Computed values

Within r2SCAN, dissolved Re in WSi2 (space group I4/mmm) (rich limits set by the pure elements or spontaneous vacancies, ignoring other compounds) (remark: this method missed its lab check; may not be converged with the cell's size; this route is in doubt) is found to have an equilibrium activation energy Q for diffusion via W vacancies in the W-rich limit, measured from its lowest-energy site of 10.24 eV and an equilibrium activation energy for diffusion by the W vacancy mechanism, relative to its most stable site (Si-rich limit) of 9.31 eV.

Within optB86b-vdW on r2SCAN geometries, dissolved Pd in WC (space group P-6m2) (rich limits set by the pure elements or spontaneous vacancies, ignoring other compounds) (remark: the same calculation in r2SCAN missed its lab check) is found to have an equilibrium activation energy Q for diffusion via W vacancies in the W-rich limit, measured from its lowest-energy site of 9.57 eV and an equilibrium activation energy for diffusion by the W vacancy mechanism, relative to its most stable site (C-rich limit) of 9.08 eV.